{"compound": "Ba3CoC4", "space_group": "C2/m", "method": "r2SCAN", "stiffness coefficient c44 [GPa]": 21.1, "stiffness coefficient c55 [GPa]": 28.7, "stiffness coefficient c66 [GPa]": 9.9, "stiffness coefficient c15 [GPa]": -20.2, "stiffness coefficient c25 [GPa]": 13.3, "stiffness coefficient c35 [GPa]": 12.3}
{"compound": "Ca3Zn3Al8", "space_group": "Immm", "method": "r2SCAN", "stiffness coefficient c44 [GPa]": 53.4, "stiffness coefficient c55 [GPa]": 44.3, "stiffness coefficient c66 [GPa]": 43.2}
{"compound": "Sr8ZnAl2", "space_group": "C2/m", "method": "r2SCAN", "stiffness coefficient c44 [GPa]": 17.7, "stiffness coefficient c55 [GPa]": 7.9, "stiffness coefficient c66 [GPa]": 18.0, "stiffness coefficient c15 [GPa]": -3.0, "stiffness coefficient c25 [GPa]": 0.5, "stiffness coefficient c35 [GPa]": -1.6}
{"compound": "C22H22CoN8O6S2", "space_group": "P-1", "method": "r2SCAN+rVV10", "stiffness coefficient c24 [GPa]": 3.0, "stiffness coefficient c25 [GPa]": -2.6, "stiffness coefficient c26 [GPa]": 4.0, "stiffness coefficient c34 [GPa]": -1.6, "stiffness coefficient c35 [GPa]": 1.8, "stiffness coefficient c36 [GPa]": -0.2}
{"compound": "La3Rh9GeB2", "space_group": "P-3m1", "method": "r2SCAN", "stiffness coefficient c11 [GPa]": 206, "stiffness coefficient c12 [GPa]": 129, "stiffness coefficient c13 [GPa]": 148, "stiffness coefficient c33 [GPa]": 179, "stiffness coefficient c44 [GPa]": 71.6, "stiffness coefficient c14 [GPa]": -41.0}
{"compound": "Cu3V(PO4)4", "space_group": "Pm", "method": "r2SCAN", "stiffness coefficient c44 [GPa]": 47.1, "stiffness coefficient c55 [GPa]": 50.5, "stiffness coefficient c66 [GPa]": 22.3, "stiffness coefficient c15 [GPa]": 4.2, "stiffness coefficient c25 [GPa]": -1.0, "stiffness coefficient c35 [GPa]": 19.2}
{"compound": "Ag(NO3)2", "space_group": "C2/c", "method": "r2SCAN+rVV10", "stiffness coefficient c11 [GPa]": 46.3, "stiffness coefficient c12 [GPa]": 57.6, "stiffness coefficient c13 [GPa]": 17.6, "stiffness coefficient c22 [GPa]": 85.0, "stiffness coefficient c23 [GPa]": 19.7, "stiffness coefficient c33 [GPa]": 21.4}
{"compound": "Sc3Re2Si4", "space_group": "C2/c", "method": "r2SCAN", "stiffness coefficient c46 [GPa]": 1.2}
{"compound": "Ca3LaRh", "space_group": "C2/m", "method": "r2SCAN", "stiffness coefficient c11 [GPa]": 48.2, "stiffness coefficient c12 [GPa]": 13.8, "stiffness coefficient c13 [GPa]": 16.6, "stiffness coefficient c22 [GPa]": 39.8, "stiffness coefficient c23 [GPa]": 17.1, "stiffness coefficient c33 [GPa]": 45.0}
{"compound": "Sc2Nb4Al3C3", "space_group": "C2/c", "method": "r2SCAN", "stiffness coefficient c44 [GPa]": 85.8, "stiffness coefficient c55 [GPa]": 84.5, "stiffness coefficient c66 [GPa]": 112, "stiffness coefficient c15 [GPa]": 3.9, "stiffness coefficient c25 [GPa]": 3.0, "stiffness coefficient c35 [GPa]": 0.1}
{"compound": "fergusonite PrNbO4", "method": "r2SCAN", "stiffness coefficient c11 [GPa]": 180, "stiffness coefficient c12 [GPa]": 51.3, "stiffness coefficient c13 [GPa]": 119, "stiffness coefficient c22 [GPa]": 186, "stiffness coefficient c23 [GPa]": 96.9, "stiffness coefficient c33 [GPa]": 253}
{"compound": "Pt2Ge3", "space_group": "P21/m", "method": "r2SCAN", "stiffness coefficient c11 [GPa]": 189, "stiffness coefficient c12 [GPa]": 96.4, "stiffness coefficient c13 [GPa]": 94.8, "stiffness coefficient c22 [GPa]": 123, "stiffness coefficient c23 [GPa]": 117, "stiffness coefficient c33 [GPa]": 211}
{"compound": "Sr2MgAu4Zn3", "space_group": "P-4m2", "method": "r2SCAN", "stiffness coefficient c11 [GPa]": 88.5, "stiffness coefficient c12 [GPa]": 45.0, "stiffness coefficient c13 [GPa]": 65.4, "stiffness coefficient c33 [GPa]": 83.2, "stiffness coefficient c44 [GPa]": 21.6, "stiffness coefficient c66 [GPa]": 11.7}
{"compound": "B4O5F2", "space_group": "C2/m", "method": "r2SCAN+rVV10", "remark": "elastically unstable", "stiffness coefficient c46 [GPa]": 7.0}
{"compound": "ScTaCo2Sb2", "space_group": "Pmn21", "method": "r2SCAN", "stiffness coefficient c44 [GPa]": 79.7, "stiffness coefficient c55 [GPa]": 78.8, "stiffness coefficient c66 [GPa]": 103}
{"compound": "Cs2KMn3F12", "space_group": "C2/c", "method": "r2SCAN+U", "stiffness coefficient c46 [GPa]": 0.6}
{"compound": "C6H8N2O6", "space_group": "P-1", "method": "r2SCAN+rVV10", "stiffness coefficient c11 [GPa]": 61.8, "stiffness coefficient c12 [GPa]": 21.6, "stiffness coefficient c13 [GPa]": 22.6, "stiffness coefficient c22 [GPa]": 34.2, "stiffness coefficient c23 [GPa]": 9.8, "stiffness coefficient c33 [GPa]": 21.4}
{"compound": "MgNiP2O7", "space_group": "P-1", "method": "r2SCAN+U", "stiffness coefficient c24 [GPa]": -31.8, "stiffness coefficient c25 [GPa]": 0.3, "stiffness coefficient c26 [GPa]": -8.1, "stiffness coefficient c34 [GPa]": -48.2, "stiffness coefficient c35 [GPa]": 3.5, "stiffness coefficient c36 [GPa]": -14.1}
{"compound": "Sc5ZrIn6", "space_group": "Immm", "method": "r2SCAN", "stiffness coefficient c44 [GPa]": 65.1, "stiffness coefficient c55 [GPa]": 36.9, "stiffness coefficient c66 [GPa]": 65.0}
{"compound": "TiTaTe4", "space_group": "C2/m", "method": "r2SCAN+rVV10", "stiffness coefficient c46 [GPa]": -11.7}
{"compound": "delafossite AgNiO2", "space_group": "R-3m", "method": "r2SCAN+U", "stiffness coefficient c11 [GPa]": 202, "stiffness coefficient c12 [GPa]": 109, "stiffness coefficient c13 [GPa]": 100, "stiffness coefficient c33 [GPa]": 434, "stiffness coefficient c44 [GPa]": 12.6, "stiffness coefficient c14 [GPa]": 7.1}
{"compound": "CaLaGa3OS6", "space_group": "P21", "method": "r2SCAN", "stiffness coefficient c44 [GPa]": 30.8, "stiffness coefficient c55 [GPa]": 27.5, "stiffness coefficient c66 [GPa]": 27.8, "stiffness coefficient c15 [GPa]": 3.5, "stiffness coefficient c25 [GPa]": 0.9, "stiffness coefficient c35 [GPa]": 2.1}
{"compound": "C11H13ClN2O", "space_group": "P-1", "method": "r2SCAN+rVV10", "stiffness coefficient c11 [GPa]": 18.7, "stiffness coefficient c12 [GPa]": 9.7, "stiffness coefficient c13 [GPa]": 6.9, "stiffness coefficient c22 [GPa]": 33.4, "stiffness coefficient c23 [GPa]": 14.8, "stiffness coefficient c33 [GPa]": 28.6}
{"compound": "Cs3CoCl7", "space_group": "P21/c", "method": "r2SCAN+U+rVV10", "stiffness coefficient c46 [GPa]": -0.1}